First-principles data

[transition-state theory on r2SCAN+rVV10] amorphous Al2O3 with 7.2 OH per 100 Å² of surface, reaction Mo(cht)(CO)3 → Mo(cht)(CO)2* + CO (Mo(cht)(CO)3 = tricarbonyl(cycloheptatriene)molybdenum) at a full inhibitor layer of (dimethylamino)trimethylsilane (bound by SiMe3(NMe2) + H* → SiC3H9* + C2H7N; 2.7 per nm²), 1.11 nm² slab cell, gas phase at 10 Pa (remark: not checked against measurements; a spectator ligand has slipped on or left its metal; one patch of a glass that a learned potential made; the slab has a lower form; with estimated vibrations): base-10 logarithm of the per-site net rate in s⁻¹ at 150 °C, assuming no competing reactions = -21.4, base-10 logarithm of the per-site net rate in s⁻¹ at 250 °C, assuming no competing reactions = -17.7, base-10 logarithm of the per-site net rate in s⁻¹ at 350 °C, assuming no competing reactions = -15.2
[r²SCAN] wurtzite zinc oxide [P6_3mc], migration of the Mg_Zn–V_Zn pair, path: the lowest for long-range travel within one plane, charge -2 (remark: a rival form or path lies close; not checked against measurements): migration volume ΔVm = ∂Em/∂P = -0.9 Å³, slope of migration energy vs. tensile biaxial strain in the (001) plane = -8 meV/%, minimum strain derivative of the migration barrier over orientations, uniaxial stress along [100] (tensile strain positive) = -14 meV/%, (∂Em/∂ε)_max over orientations, uniaxial stress along [100], tension positive = 4 meV/%